Calculated properties

Zr₁₀Ga₃Sb₃ (P6̄2m) | DFT-r2SCAN | number of electrons in occupied 4d states per Zr atom 3.1 | zirconium 4d band centre (filled states only, Fermi level at zero) -1.77 eV | number of electrons in occupied 4s states per Ga atom 1.2 | gallium 4s band centre (filled states only, Fermi level at zero) -6.50 eV | number of electrons in occupied 4p states per Ga atom 2.5 | gallium 4p band centre (filled states only, Fermi level at zero) -2.03 eV
Sc₄AsP₂Se (P2/m) | DFT-r2SCAN | number of electrons in occupied 3d states per Sc atom 1.8 | scandium 3d band centre (filled states only, Fermi level at zero) -3.24 eV | number of electrons in occupied 4s states per As atom 1.6 | arsenic 4s band centre (filled states only, Fermi level at zero) -11.20 eV | number of electrons in occupied 4p states per As atom 4.1 | arsenic 4p band centre (filled states only, Fermi level at zero) -3.02 eV
YSc2Ru2 (P4/mbm) | DFT-r2SCAN | number of electrons in occupied 4d states per Y atom 2.1 | yttrium 4d band centre (filled states only, Fermi level at zero) -2.04 eV | number of electrons in occupied 3d states per Sc atom 1.7 | scandium 3d band centre (filled states only, Fermi level at zero) -2.02 eV | number of electrons in occupied 4d states per Ru atom 7.6 | ruthenium 4d band centre (filled states only, Fermi level at zero) -1.88 eV
Zr₅GeBi₃ (P6₃/mcm) | DFT-r2SCAN | number of electrons in occupied 4d states per Zr atom 3.3 | zirconium 4d band centre (filled states only, Fermi level at zero) -2.31 eV | number of electrons in occupied 4s states per Ge atom 1.3 | germanium 4s band centre (filled states only, Fermi level at zero) -9.42 eV | number of electrons in occupied 4p states per Ge atom 2.9 | germanium 4p band centre (filled states only, Fermi level at zero) -3.36 eV
Y₃Te₄ (Pbam) | r2SCAN+rVV10 | number of electrons in occupied 4d states per Y atom 2.0 | number of electrons in occupied 5s states per Te atom 1.7 | tellurium 5s band centre (filled states only, Fermi level at zero) -11.87 eV | number of electrons in occupied 5p states per Te atom 4.6 | tellurium 5p band centre (filled states only, Fermi level at zero) -3.46 eV
Cs₂MgHg₂Te₄ (C2/m) | r2SCAN+rVV10 | number of electrons in occupied 5p states per Cs atom 6.0 | Cs 5p-band center vs. VBM (occupied states) -8.80 eV | number of electrons in occupied 5d states per Hg atom 10 | Hg 5d-band center vs. VBM (occupied states) -6.85 eV | number of electrons in occupied 5s states per Te atom 1.9 | Te 5s-band center vs. VBM (occupied states) -10.64 eV
Ag3Mg2P5O16 (P2/c) | DFT-r2SCAN | number of electrons in occupied 4d states per Ag atom 9.9 | Ag 4d-band center vs. VBM (occupied states) -1.17 eV | number of electrons in occupied 3p states per P atom 1.1 | P 3p-band center vs. VBM (occupied states) -6.39 eV | number of electrons in occupied 2p states per O atom 5.0 | O 2p-band center vs. VBM (occupied states) -4.03 eV
Nb₇Ir₆ (R3̄m) | DFT-r2SCAN | number of electrons in occupied 4d states per Nb atom 4.2 | niobium 4d band centre (filled states only, Fermi level at zero) -2.48 eV | number of electrons in occupied 5d states per Ir atom 7.8 | iridium 5d band centre (filled states only, Fermi level at zero) -3.63 eV